According to RPBE on r2SCAN geometries, Cd impurity in hafnium carbide (HfC) (Fm3̄m) (chemical potentials bounded by the elemental phases or spontaneous vacancy formation, competing compounds not considered) (remark: the same calculation in r2SCAN missed its lab check; this route is in doubt) has an equilibrium E_a for Hf-vacancy-assisted diffusion from the ground-state site, Hf-rich of 10.43 eV and an equilibrium activation energy for diffusion by the Hf vacancy mechanism, relative to its most stable site (C-rich limit) of 7.90 eV.